DFT results

With r2SCAN+rVV10, we obtain for the (11-20) face of Hf<sub>3</sub>NbN<sub>4</sub> [R-3m] (d<sub>slab</sub> = 4.7 Å) a work function of 3.7 eV.

Calculations on the (10-10) face of HfNiAl [P-62m] (d<sub>slab</sub> = 17.7 Å) with DFT-r2SCAN yield a work function of 4.0 eV.

With HSEsol, we obtain for the (110) face of NbPd<sub>3</sub>Zn<sub>2</sub> [P4/mmm] (d<sub>slab</sub> = 4.0 Å) a work function of 4.5 eV.

Calculations on the (11-20) face of Sc<sub>4</sub>RhAu<sub>2</sub>Ag [R-3m] (d<sub>slab</sub> = 11.8 Å) with DFT (LDA) yield a work function of 3.2 eV.